DFT results

formula	case	functional	remark	result
amorphous In-Ga-Zn-O (In:Ga:Zn = 4:2:3)	Ga atom (bonded to 4 O; 3.96 Å from the defect) at interstitial H (charge -1; as H on metal; nearest metals In at 1.9 Å, In at 2.1 Å, In at 3.0 Å, Zn at 3.3 Å and Ga at 3.6 Å)	HSE06 on r2SCAN geometries	such values missed their lab check; a learned potential made the glass; usually not the lowest form at this charge	⁷¹Ga quadrupolar coupling constant C_Q -15.6 MHz
amorphous In-Ga-Zn-O (In:Ga:Zn = 1:2:1)	Ga atom (with a share of the trapped electrons; neighbours O at 1.83, 1.89 and 1.91 Å; nearest metal In at 2.92 Å; 1.68 Å from the defect) at an O vacancy (charge 0; the missing O was bonded to 1 In and 2 Ga; nearest metals In at 1.6 Å, Ga at 1.7 Å, Ga at 2.9 Å, In at 3.1 Å and Zn at 3.4 Å)	HSE06 on r2SCAN geometries	such values missed their lab check; a learned potential made the glass; includes a lasting rearrangement of the glass	⁷¹Ga quadrupolar coupling constant C_Q 21.0 MHz; η (EFG) 0.69
amorphous InGaZnO4 of low density (4.75 g/cm³)	Ga atom (bonded to 4 O; 3.43 Å from the defect) at an O vacancy holding two H (charge +2; as one H on metal and a hydroxyl; the missing O was bonded to 2 In, 1 Ga and 1 Zn; nearest metals Ga at 1.9 Å, In at 2.2 Å, In at 2.6 Å, Zn at 2.6 Å and Zn at 3.5 Å)	LAK on r2SCAN geometries	such values missed their lab check; a learned potential made the glass	⁷¹Ga quadrupolar coupling constant C_Q 21.4 MHz
amorphous In-Ga-Zn-O (In:Ga:Zn = 2:2:1)	Ga atom (neighbours O at 1.80, 1.83, 1.87 and 1.93 Å; nearest metal Ga at 3.05 Å; 2.4 Å from the defect) at interstitial H (charge +1; as a hydroxyl; nearest metals Ga at 2.4 Å, Zn at 2.6 Å, In at 2.7 Å, Ga at 2.8 Å and In at 2.9 Å)	r²SCAN	such values missed their lab check; a learned potential made the glass; the sign means little, as η is near 1	⁷¹Ga quadrupolar coupling constant C_Q 20.0 MHz; η (EFG) 0.93
a-InGaO (In:Ga = 3:1)	Ga atom (bonded to 5 O at 1.88 to 1.98 Å), defect-free, quenched sample 3	r2SCAN with semicore states	such values missed their lab check; a learned potential made the glass	⁷¹Ga quadrupolar coupling constant C_Q 7.8 MHz
a-InGaO (In:Ga = 1:5)	Ga atom (with a share of the trapped electrons; neighbours O at 1.88, 1.91 and 2.11 Å; nearest metal Ga at 2.44 Å; 1.47 Å from the defect) at an O vacancy (charge 0; the missing O was bonded to 3 Ga; nearest metals Ga at 1.5 Å, Ga at 1.8 Å, Ga at 2.1 Å, Ga at 3.2 Å and Ga at 3.5 Å)	LAK on r2SCAN geometries	such values missed their lab check; a learned potential made the glass; the sign means little, as η is near 1	⁷¹Ga quadrupolar coupling constant C_Q -35.6 MHz; η (EFG) 0.91
amorphous Ga-Zn oxide (Ga:Zn = 1:2)	Ga atom (bonded to 4 O; 3.80 Å from the defect) (the higher in coupling of 2 such) at an O vacancy holding one H (charge -1; as H on metal; the missing O was bonded to 4 Zn; nearest metals Zn at 1.6 Å, Zn at 1.8 Å, Zn at 1.9 Å, Zn at 2.1 Å and Zn at 2.9 Å)	r²SCAN	such values missed their lab check; a learned potential made the glass; it may ionize in a larger cell; metals trap two of the electrons, and in HSE06 such forms are almost never as stable as charge +1	⁷¹Ga quadrupolar coupling constant C_Q 13.5 MHz; η (EFG) 0.23
amorphous form of Ga2O3	Ga atom (bonded to 5 O; 3.86 Å from the defect) at interstitial H (charge +1; as a hydroxyl; nearest metals Ga at 2.3 Å, Ga at 2.4 Å, Ga at 2.4 Å, Ga at 2.8 Å and Ga at 3.0 Å)	r²SCAN	such values missed their lab check; a learned potential made the glass	⁷¹Ga quadrupolar coupling constant C_Q -19.4 MHz; η (EFG) 0.67
amorphous In-Ga-Zn oxide (In:Ga:Zn = 1:3:2)	Ga atom (bonded to 4 O; 3.23 Å from the defect) at interstitial H (charge -1; as H on metal; nearest metals Zn at 1.6 Å, In at 2.1 Å, Ga at 2.4 Å, Ga at 3.1 Å and Ga at 3.2 Å)	LAK on r2SCAN geometries	such values missed their lab check; a learned potential made the glass; usually not the lowest form at this charge; includes a lasting rearrangement of the glass	⁷¹Ga quadrupolar coupling constant C_Q 18.6 MHz
amorphous In-Ga-Zn-O (In:Ga:Zn = 3:2:1)	Ga atom (bonded to 4 O; 3.51 Å from the defect) at interstitial H (charge -1; as a hydroxyl; nearest metals In at 2.6 Å, In at 2.7 Å, In at 2.9 Å, In at 2.9 Å and Ga at 3.2 Å)	r²SCAN	such values missed their lab check; a learned potential made the glass; it may ionize in a larger cell; metals trap two of the electrons, and in HSE06 such forms are almost never as stable as charge +1	⁷¹Ga quadrupolar coupling constant C_Q -8.6 MHz; η (EFG) 0.85
amorphous In-Ga-Zn-O (In:Ga:Zn = 2:1:1)	Ga atom (bonded to 4 O; 3.91 Å from the defect) at an O vacancy holding two H (charge +2; as one H on metal and a hydroxyl; the missing O was bonded to 4 In; nearest metals In at 2.0 Å, In at 2.3 Å, In at 2.4 Å, In at 2.7 Å and In at 3.6 Å)	HSE06 on r2SCAN geometries	such values missed their lab check; a learned potential made the glass	⁷¹Ga quadrupolar coupling constant C_Q 21.9 MHz
amorphous In-Ga-Zn-O (In:Ga:Zn = 3:1:2)	Ga atom (with a share of the trapped electrons; neighbours O at 1.88, 1.94 and 2.00 Å; nearest metal Zn at 2.42 Å; 4.23 Å from the defect) at interstitial H (charge -1; as a hydroxyl; nearest metals Zn at 2.4 Å, Zn at 2.4 Å, Zn at 2.5 Å, In at 2.8 Å and In at 2.9 Å)	LAK on r2SCAN geometries	such values missed their lab check; a learned potential made the glass; metals trap two of the electrons, and in HSE06 such forms are almost never as stable as charge +1	⁷¹Ga quadrupolar coupling constant C_Q -30.0 MHz; η (EFG) 0.57
amorphous In-Ga-Zn-O (In:Ga:Zn = 1:1:2)	Ga atom (bonded to 4 O; 3.88 Å from the defect) at interstitial H (charge +1; as a hydroxyl; nearest metals In at 2.5 Å, Zn at 2.5 Å, Zn at 2.5 Å, Ga at 2.9 Å and In at 3.2 Å)	r²SCAN	such values missed their lab check; a learned potential made the glass	⁷¹Ga quadrupolar coupling constant C_Q -15.0 MHz; η (EFG) 0.72
amorphous In-Ga-Zn oxide (In:Ga:Zn = 3:1:1)	Ga atom (bonded to 4 O; 2.93 Å from the defect) at an O vacancy holding two H (charge +2; as one H on metal and a hydroxyl; the missing O was bonded to 2 In and 2 Zn; nearest metals In at 2.0 Å, Zn at 2.2 Å, In at 2.4 Å, Zn at 2.7 Å and Zn at 3.1 Å)	HSE06 on r2SCAN geometries	such values missed their lab check; a learned potential made the glass	⁷¹Ga quadrupolar coupling constant C_Q 23.0 MHz
a-GaZnO (Ga:Zn = 5:1)	Ga atom (with a share of the trapped electrons; neighbours O at 1.88, 1.92 and 1.94 Å; nearest metal Ga at 2.41 Å; 3.23 Å from the defect) at interstitial H (charge -1; as a hydroxyl; nearest metals Ga at 2.3 Å, Ga at 2.4 Å, Ga at 2.4 Å, Ga at 2.9 Å and Ga at 3.0 Å)	LAK on r2SCAN geometries	such values missed their lab check; a learned potential made the glass; metals trap two of the electrons, and in HSE06 such forms are almost never as stable as charge +1; the sign means little, as η is near 1	⁷¹Ga quadrupolar coupling constant C_Q 34.6 MHz; η (EFG) 0.98
a-GaZnO (Ga:Zn = 2:1)	Ga atom (with a share of the trapped electrons; neighbours O at 1.88, 1.89 and 1.90 Å; nearest metal Ga at 2.42 Å; 3.06 Å from the defect) at an O vacancy holding one H (charge -1; as H on metal; the missing O was bonded to 3 Ga; nearest metals Ga at 1.8 Å, Ga at 2.4 Å, Ga at 2.5 Å, Ga at 2.6 Å and Zn at 3.0 Å)	LAK on r2SCAN geometries	such values missed their lab check; a learned potential made the glass; metals trap two of the electrons, and in HSE06 such forms are almost never as stable as charge +1	⁷¹Ga quadrupolar coupling constant C_Q -13.1 MHz; η (EFG) 0.45